Computed values

InAlB2Sb4 (Pmm2) by DFT-r2SCAN => density of states within about 0.2 eV of the Fermi level 0.037 states/eV per atom
Al4LaY (No. 216) by HSEsol => density of states within about 0.2 eV of the Fermi level 0.590 states/eV per atom
RhPt5 (No. 12), +2.4% uniaxial strain along [100] by DFT-r2SCAN => density of states within about 0.2 eV of the Fermi level 1.802 states/eV per atom, energy relative to the unstrained cell 4.791 meV/atom, uniaxial stress, positive in tension 4.164 GPa
La2YO3 (P-3m1), +2.4% biaxial strain in the (0001) plane by WC => density of states within about 0.2 eV of the Fermi level 0.447 states/eV per atom
ordered Hf3Te0.5Se1.5 (No. 38) by r2SCAN+D3(BJ) => density of states within about 0.2 eV of the Fermi level 0.319 states/eV per atom
Ir2Ni (No. 164), -2% uniaxial strain along [11-20] by DFT (LDA) => density of states within about 0.2 eV of the Fermi level 1.315 states/eV per atom, mean Fermi velocity 3.869 10⁵ m/s, largest spin moment on one atom 0.000 μB
ordered Ge0.25Sn0.625Si0.125 (No. 35), +1.5% biaxial strain in the (001) plane by DFT-HSE06 => density of states within about 0.2 eV of the Fermi level 0.042 states/eV per atom, energy relative to the unstrained cell 3.833 meV/atom, mean in-plane stress, positive in tension 1.288 GPa
NbRu2Al (No. 225) by DFT (LDA) => density of states within about 0.2 eV of the Fermi level 0.089 states/eV per atom
SrRhGa6 (No. 123) by DFT-HSE06 => density of states within about 0.2 eV of the Fermi level 0.283 states/eV per atom
ordered Mg1.5Zn0.5IrSi (No. 156) by WC => density of states within about 0.2 eV of the Fermi level 0.205 states/eV per atom
La4IrIn3 (Pmm2) by DFT-r2SCAN => density of states within about 0.2 eV of the Fermi level 0.902 states/eV per atom
V3Cr5 (No. 123) by HISS+SOC => density of states within about 0.2 eV of the Fermi level 0.403 states/eV per atom
HfZr2Cu (No. 123), +1.6% biaxial strain in the (001) plane by r2SCAN+SOC => density of states within about 0.2 eV of the Fermi level 0.859 states/eV per atom, mean Fermi velocity 2.747 10⁵ m/s, energy relative to the unstrained cell 4.621 meV/atom, mean in-plane stress, positive in tension 2.000 GPa
La2Pd2PBiO2 (No. 99) by DFT-r2SCAN => density of states within about 0.2 eV of the Fermi level 0.473 states/eV per atom, shear modulus (Hill average) 32.15 GPa, Young's modulus (Hill average) 84.81 GPa, elastic constant C11 147.4 GPa, elastic constant C12 58.41 GPa, elastic constant C13 62.61 GPa
ScCu4Cd (No. 216), on the lattice of ScCu4In by MS2 => density of states within about 0.2 eV of the Fermi level 0.489 states/eV per atom
NbPtGe (P63mc) by DFT-PBEsol => density of states within about 0.2 eV of the Fermi level 0.715 states/eV per atom, shear modulus (Hill average) 59.44 GPa, Young's modulus (Hill average) 161.3 GPa, elastic constant C11 314.9 GPa, elastic constant C12 197.2 GPa, elastic constant C13 136.6 GPa